Calculated properties

compound & symmetry & system & method & result \\
\hline
GeCN2O & P21 & +2.25% shear, axes [100] and [010] & PBEsol & mean distance to the nearest neighbour 1.511 Å; shortest distance from N to its first shell of neighbours 1.442 Å; longest distance from N to its first shell of neighbours 1.474 Å \\
GeSiO4 & I-4 & on the lattice of SnSiO4 & PBEsol & mean distance to the nearest neighbour 1.652 Å; mean distance from the Ge site to its 4 nearest neighbours 1.747 Å \\